Simulation summary

As measured, FeAgO2 (R-3m) has a density of 6.39 g/cm³ (delafossite, single crystal, Berman balance in toluene). When 3R-FeAgO₂ is calculated with r2SCAN+U+rVV10, the density is 6.58 g/cm³ and the energy above competing phases is -24 meV/atom.

When CoNiSe₂ (#164) is calculated with r2SCAN meta-GGA, the bulk modulus is 91 GPa.

We ran r2SCAN meta-GGA on Ta₂SrNa₂O₇ (#139) and found that its volume is 13.3 Å³/atom.

We ran DFT (PBE) on BiPd₂Gd₅ (#140) and found that its volume is 27.4 Å³/atom.

When AlPrSi (#109) is calculated with DFT (PBE), the bulk modulus is 83 GPa.

When CuCs₃O₃ (#189) is calculated with r2SCAN meta-GGA, the volume is 24.8 Å³/atom.

When CuBiLi₄S₄ (#164) is calculated with r2SCAN+D4, the magnetic moment is 0.00 μB/atom.

When FeLi₂O₃ (#43) is calculated with HSE06 hybrid DFT, the computed band gap is 1.87 eV.